Calculated properties

Task: estimate the HSE06+SOC result for orthorhombic HgSSn (No. 63).
Answer: undoped Seebeck coefficient (300 K) -16 μV/K, undoped Seebeck coefficient (600 K) -18 μV/K and undoped Seebeck coefficient (900 K) -16 μV/K

Q: What does HSE06+SOC give for hole-type charge carriers in triclinic In2S3TeZn (No. 1)?
A: The highest power factor over relaxation time (with a coefficient of at least 100 microvolt per K, 300 K) is 7.3 ×10¹⁰ W/(m K² s).

Q: What does DFT (r2SCAN) give for 6H-perovskite Ba3CaO9Sb2?
A: The static dielectric constant is 19.2.

Q: What does DFT (r2SCAN) give for HfSi2O6 (C2/c) (remark: without LO-TO splitting)?
A: The highest zone-center phonon frequency is 1114 cm-1.